Simulation summary

We ran r2SCAN with half a core hole on an O atom (of a hydroxyl; neighbours Zn at 2.03 Å (which has 5 O), In at 2.27 Å (6 O), In at 2.36 Å (5 O); H at 0.984 Å; 0.98 Å from the defect) at interstitial H (charge +1; as a hydroxyl; nearest metals Zn at 2.5 Å, Zn at 2.6 Å, Zn at 2.6 Å, In at 2.6 Å and In at 2.8 Å) in amorphous In-Zn-O with In:Zn = 1:1 (remark: such values missed their lab check; a learned potential made the glass) and found that its shift of the onset of the O K-edge absorption (relative to the same atom without the defect) is 1.94 eV and its shift of the centroid of the O K-edge absorption (relative to the same atom without the defect) is 1.50 eV.
When an O atom (neighbours Zn at 2.02 Å (which has 4 O), Zn at 2.06 Å (4 O), Zn at 2.09 Å (4 O), In at 2.12 Å (5 O); 2.34 Å from the defect) at an O vacancy (charge +2; the missing O was bonded to 3 In and 2 Zn; nearest metals Zn at 2.2 Å, In at 2.4 Å, In at 2.4 Å, Zn at 2.4 Å and In at 2.6 Å) in amorphous In-Zn-O with In:Zn = 1:2 is calculated with r2SCAN with a full core hole (remark: such values missed their lab check; a learned potential made the glass), the shift of the onset of the O K-edge absorption (relative to the same atom without the defect) is 0.34 eV and the shift of the centroid of the O K-edge absorption (relative to the same atom without the defect) is -0.25 eV.